First-principles data

r²SCAN+U gives RuNiBi$_{2}$O$_{6}$ (space group P2$_{1}$/c) a Bi 6s electron count per atom (filled states) of 1.8, a VBM-referenced center of mass of the occupied Bi 6s partial DOS of -9.23 eV, a Bi 6p electron count per atom (filled states) of 1.3, a VBM-referenced center of mass of the occupied Bi 6p partial DOS of -4.84 eV, a Ni 3d electron count per atom (filled states) of 8.2 and a VBM-referenced center of mass of the occupied Ni 3d partial DOS of -4.01 eV. r²SCAN+rVV10 gives In$_{4}$Br$_{7}$ (space group C2/c) a first-neighbor distance r(In–Br) of 2.50 Å.